Computed values

| crystal | system | method | remark | result |
|---|---|---|---|---|
| bare (1-102) surface of α-Al2O3 | Cl atom (bonded to Hf, and to Al of the surface; one of 3 alike) of intact adsorbed HfCl4, surface concentration Γ = 0.82 nm⁻² | HSE06 ΔSCF on r²SCAN+rVV10 geometries | not checked against measurements | core-level Cl 2p3/2 binding-energy shift (relative to Cl bonded to Hf in gaseous HfCl4) -1.80 eV |
| clean AlN(10-10) | Cl atom (in Cl3Si; bonded to Si; Cl-Si 2.02 Å; one of 2 alike) of the adsorbed product of the step Si2Cl6 → SiCl3* + SiCl3* (SiCl3 = trichlorosilyl), surface concentration Γ = 1.08 nm⁻² | r²SCAN ΔSCF on r²SCAN+rVV10 geometries | not checked against measurements; the product may have lower forms | core-level Cl 2p3/2 binding-energy shift (relative to Cl bonded to Si in gaseous Si2Cl6) -1.32 eV; initial-state part of the Cl 2p3/2 shift (relative to Cl bonded to Si in gaseous Si2Cl6) -0.21 eV; final-state (screening) part of the Cl 2p3/2 shift (relative to Cl bonded to Si in gaseous Si2Cl6) -1.11 eV |